Computed values

With r²SCAN, we obtain for CrRuSbO6 in No. 102 a formation energy of -1.70 eV/atom.
Calculations on Fe8Pt in No. 148 with r²SCAN yield a formation energy of -0.12 eV/atom.
With r²SCAN, we obtain for ScTiSiP in No. 59 a formation energy of -1.19 eV/atom.
Calculations on Li4Mn3H2S6 in No. 5 with r²SCAN yield a formation energy of -1.05 eV/atom.
With r²SCAN, we obtain for RbV2S2F in No. 123 a formation energy of -1.70 eV/atom.
With r2SCAN+U, we obtain for Li2AlMoO4 in P2/c a formation energy of -2.52 eV/atom.
With r2SCAN+U, we obtain for CrTaOCl5 in No. 1 a formation energy of -1.69 eV/atom.
Calculations on LaB3C3 clathrate with r²SCAN yield a formation energy of -0.13 eV/atom.
Calculations on In2Se2S in R-3m with r2SCAN+rVV10 yield a formation energy of -0.67 eV/atom.
Calculations on Ag2MgTiS4 in No. 12 with r²SCAN yield a formation energy of -0.97 eV/atom.
With HSE, we obtain for SnSb2O6 in No. 162 a formation energy of -1.32 eV/atom.
Calculations on KNa5Bi2 in No. 166 with r2SCAN+rVV10 yield a formation energy of -0.51 eV/atom.
With r²SCAN, we obtain for Gd2Th5O13 in P1 a formation energy of -4.03 eV/atom.
Calculations on Bi2Th3O7Se2 in R-3m with r2SCAN+rVV10 yield a formation energy of -2.98 eV/atom.
With r2SCAN+U, we obtain for TiRuO4 in No. 14 a formation energy of -2.26 eV/atom.
With HSE, we obtain for CaSiN2 in No. 122 a formation energy of -1.28 eV/atom.
With r2SCAN+rVV10, we obtain for Cs2SnGeBr6 in No. 8 a formation energy of -1.29 eV/atom.
In the lab, K2SO4 (Pnma) shows a formation enthalpy of -1437 kJ/mol (298 K). With r²SCAN, we obtain for K2SO4 in No. 164 a formation energy of -2.02 eV/atom.
In experiments on MnO (cubic, Fm-3m), the formation enthalpy is -385 kJ/mol, or -2 eV/atom (298 K). With r²SCAN, we obtain for zinc-blende MnO a formation energy of -1.91 eV/atom.
With r2SCAN+rVV10, we obtain for YMn2O5(OH) in No. 4 a formation energy of -2.43 eV/atom.
Calculations on MnSb2 in I212121 with r2SCAN+rVV10 yield a formation energy of 0.04 eV/atom.
Calculations on NaLi(O2)2 in C2 with r²SCAN yield a formation energy of -0.88 eV/atom.
With r²SCAN, we obtain for CsTl4F5 in No. 11 a formation energy of -2.05 eV/atom.
Calculations on RbInS2 in No. 140 with r²SCAN yield a formation energy of -1.14 eV/atom.